CuO$_4$Sn$_3$ [P4mm, tetragonal] ((100) biaxial strain, ε = -0.8%) was studied in LDA (remark: doubtful: the run may have ended in a false, metastable or unconverged electronic or spin state), where its electronic DOS in a window of about ±0.2 eV centered on the Fermi energy equals 0.343 states/eV per atom, its spin polarization near the Fermi level equals 4.33 % and its largest local magnetic moment (spin contribution) equals 0.188 μ_B. Within GFN1-xTB (tight binding), N$_8$PbSi$_5$ [Pm, monoclinic] is found to have a K$_0$ of 145 GPa.